Calculated properties

| formula | symmetry | system | functional | remark | result |
|---|---|---|---|---|---|
| rhombohedral As₂Ga₄InSb₃(11-20) slab | R3m, No. 160 | 4.3 Å thin film | PBEsol | - | surface energy σ 0.46 J/m2 |
| cadmium telluride | - | substitutional Mo impurity at the Cd site, 1 out of 16 | vdW-DF-C09 | doubtful: a missing or small moment may come from starting with too little spin, or none | net spin magnetisation per cell 0.250 μ_B; largest local spin magnetic moment μ_spin 0.214 μ_B |